Computed values

| compound | space group | system | method | E_vac − EF [eV] |
|---|---|---|---|---|
| Co3 Ga1 Sc2(022̄1) surface | R3̄m | - | r2SCAN | 3.83 |
| Ta2C | Pbcn | (221) surface | r2SCAN | 3.29 |
| Ti2 V1 W1(210) surface | Fm3̄m | - | r²SCAN+rVV10 | 3.89 |
| K3 N4 O8 Ti8(0001) surface | P3̄m1 | - | r2SCAN | 2.38 |
| Pt2 Ti1(110) surface | Immm | - | r2SCAN | 4.72 |
| In3Bi | Pm-3m | (111) surface | r²SCAN+rVV10 | 4.05 |
| Be2 Co3 Si1(112̄0) surface | P3̄m1 | without spin polarization | r2SCAN | 4.98 |
| τ-boride Ti₃Ni₂₀B₆(111) surface | - | without spin polarization | r2SCAN | 4.70 |